DFT results

Crystal & Case & Functional & Height of F relative to the top atomic plane of the clean surface [Å] & Nearest-neighbor F–Si distance [Å] & Distance d_F–F to the nearest neighbouring F of the overlayer [Å] & Bader charge on F [e] \\
\hline
atomic F on the Ni-terminated δ-Ni2Si(100) surface & axes b < a < c, the most weakly bound atom of an adsorbed layer of 5.7 F atoms/nm² (3 per cell), with the others left on the surface, most stable site & rev-vdW-DF2 & 1.14 & 1.66 & 3.66 & -0.82 \\